DFT results

2H-niobium(IV) selenide, +4.5% uniaxial deformation along [1-100], cell otherwise fixed by HISS → density of states within about 0.2 eV of the Fermi energy 0.798 states/eV per atom
monoclinic CuIrBr6 [No. 12] by rev-vdW-DF2 → density of states within about 0.2 eV of the Fermi energy 0.856 states/eV per atom, near-EF spin polarization 4.85 %, highest spin magnetic moment among all atomic sites 0.181 μB
monoclinic Au2Cu4Sn3 [No. 12] by DFT (r2SCAN) → density of states within about 0.2 eV of the Fermi energy 0.279 states/eV per atom
monoclinic Ir7Al3 [No. 12] by DFT-LDA → density of states within about 0.2 eV of the Fermi energy 0.555 states/eV per atom
rhombohedral TaNb4As5 [No. 166], under 6 GPa by rev-vdW-DF2 → density of states within about 0.2 eV of the Fermi energy 0.858 states/eV per atom
L12 ZrPt3 [No. 221] by AM05 → density of states within about 0.2 eV of the Fermi energy 0.173 states/eV per atom
rhombohedral Pt4Cu3 [No. 146] by WC → density of states within about 0.2 eV of the Fermi energy 0.815 states/eV per atom
trigonal TaMo2Se2Te4 [No. 156] by DFT-LDA → density of states within about 0.2 eV of the Fermi energy 0.390 states/eV per atom
monoclinic AlNi [No. 12], under biaxial strain of +3% in the (001) plane by MS-B86bl → density of states within about 0.2 eV of the Fermi energy 0.434 states/eV per atom
orthorhombic IrGa [No. 62] by hybrid DFT (HSE06) → density of states within about 0.2 eV of the Fermi energy 0.320 states/eV per atom
cubic LaN2 [No. 225] by HSEsol → density of states within about 0.2 eV of the Fermi energy 0.982 states/eV per atom, Fermi-surface average of vF 4.084 10⁵ m/s
orthorhombic Zr3Ga3Al2 [No. 47], under biaxial strain of -0.75% in the (100) plane by hybrid DFT (HSE06) → density of states within about 0.2 eV of the Fermi energy 0.368 states/eV per atom, strain energy 0.708 meV atom⁻¹, average in-plane stress (σxx + σyy)/2 (tensile > 0) -1.275 GPa